compound; symmetry; system; functional; density of states within about 0.2 eV of the Fermi level [states/eV per atom]
Cu2SeBr2; Pmmm; at p = 2 GPa; PBEsol+D3(BJ); 0.789